compound & symmetry & system & theory & remark & result \\
\hline
gaseous SiHClI⁺ & - & singlet, cation of: chloroiodosilyl radical & ωB97X-D3(BJ) & - & Hirshfeld atomic charge of Si 0.58 e; Hirshfeld atomic charge of H 0.03 e; Hirshfeld atomic charge of Cl 0.10 e; Hirshfeld atomic charge of I 0.30 e \\
SiC & P63mc & F on C's site at the C core of the basal 30° Shockley partial, 4H polytype, Burgers vector 1/3⟨1-100⟩, line along ⟨11-20⟩, glide plane (0001), core structure: glide set, with its core atoms paired along the line, one defect per 12.3 Å of line & HSE06 on r2SCAN geometries & not checked against measurements & charge transition level ε(0/-1) in the bulk, relative to the VBM 3.02 eV \\